[hybrid DFT (HSE06)] 4H-silicon carbide (space group P63mc, #186), Si_{C}–Al_{Si} center, 4H polytype, charge 0, spin 1/2, on the quasi-cubic site of C and the quasi-cubic site of Si, about C3v symmetry, nucleus: Si with 4 C at 1.90 Å, 3.2 Å from the atom with the most spin (remark: the isotropic part lacks core polarization): A_iso(²⁹Si) = -24.4 MHz, anisotropic ²⁹Si hyperfine constant b (A∥ = a + 2b) = -0.32 MHz
[harmonic transition-state theory on r2SCAN+rVV10//rev-vdW-DF2] reaction Rh(cod)(Cp)* → Rh(cyclo[CCHCHCHCH])(cod)* + H* on Rh(111), cod: 1,5-cyclooctadiene (remark: the same calculation in rev-vdW-DF2 missed its lab check on barriers; an adsorbate's ring lies on the surface, and has nearly left its metal; the slab's lower magnetic state isn't used): log10(k_rev/s⁻¹) at 300 °C, per site at unit coverages = -9.6
[DLPNO-CCSD(T)/CBS//B3LYP-D4 plus ωB97M-V/SMD solvation] aqueous-phase Si–H scission by NH2O⁻ in the Si(SiH3)F2-H cluster model of Si, 3 further explicit waters, etchant at 1 mol/L, associative path (remark: this method missed its lab check): Gibbs free energy of activation ΔG‡ at 25 °C for the greatest climb from the reactants or any previously reached minimum (whether or not on the path) = 67.7 kJ mol⁻¹, lg(k/s⁻¹) per bond from Eyring theory at 25 °C and c(etchant) = 1 mol/L = 0.9
[harmonic transition-state theory on optB88-vdW//rev-vdW-DF2] surface reaction CH3OH_ads → CH2OH_ads + H_ads on Ir(211) with 12.8 × 10¹⁴ cm⁻² of preadsorbed F, 1.09 nm² cell (remark: the same calculation in rev-vdW-DF2 missed its lab check on clean surfaces' barriers): log10 of the forward rate constant in s⁻¹ at 200 °C = 5.7, log10 of the forward rate constant in s⁻¹ at 300 °C = 6.9, log10 of the forward rate constant in s⁻¹ at 400 °C = 7.7, log10(k_rev/s⁻¹) at 300 °C, per site at unit coverages = 9.7
[r2SCAN on r2SCAN+rVV10 geometries] adsorbate-free Co(0001), O atom (bonded to Mo, and to 3 Co of the surface) of intact adsorbed MoOCl4, coverage 1.19 per nm² (remark: at best metastable, as a reacted form is lower): Bader effective charge of oxygen in the ground state = -1.04 e, net Bader charge of the core-ionized oxygen atom, core-hole charge included = -0.73 e, gain in QTAIM electron population of the adsorbate due to the core hole (exaggerates the charge transfer) = 0.79
[DFT (r2SCAN)] InGaZnO4 (amorphous, low density, 4.75 g/cm³), O vacancy holding one H (charge 0; as H on metal; the missing O was bonded to 2 In and 1 Ga; nearest metals Ga at 1.8 Å, In at 2.3 Å, Zn at 2.9 Å, In at 3.0 Å and Ga at 3.1 Å) (remark: not checked against measurements; a learned potential made the glass; this form is never the stable one in HSE06): RMS field spread σB of the whole In, Ga and H EPR hyperfine pattern about its center of gravity = 749.7 mT, standard deviation σ of the entire In, Ga and H hyperfine pattern in ESR after removing the nucleus with the largest contribution = 24.6 mT, spin-density participation ratio normalised to a cell of about 170 atoms = 0.019
[r2SCAN+rVV10] SiH2Cl2 adsorbed on bare ZrN(100), coverage 0.73 per nm², intact (remark: at best metastable, as a reacted form is lower in r2SCAN+rVV10): net Bader charge of the adsorbate = -0.11 e, Φ(with adsorbate) − Φ(without adsorbate) = 0.61 eV
[harmonic transition-state theory on optB88-vdW//rev-vdW-DF2] reaction HCOOH* → HCO* + OH* on Ru(0001) precovered with 1.3 cod per nm², 1.59 nm² cell, cod: 1,5-cyclooctadiene (remark: the same calculation in rev-vdW-DF2 missed its lab check on clean surfaces' barriers; any barrier to entering the layer is left out): log10 of the reactive sticking coefficient at 300 °C, neglecting site blocking by the layer = -0.1